DFT results

r2SCAN+rVV10 run on amorphous SiO2 surface with Si-CH3 species at an areal density of 4.1 nm⁻², C atom (in a molecule with no bond to the surface; bonded to 3 H and C; one of 4 alike) of intact adsorbed SiH2(NEt2)2, coverage 0.69 per nm² (remark: one small patch, and a learned potential made the glass) finished: interatomic distance between bonded C and H atoms = 1.09 Å, d(C–C) = 1.52 Å, z − z(top heavy atom of the adsorbate-free surface) = 0.9 Å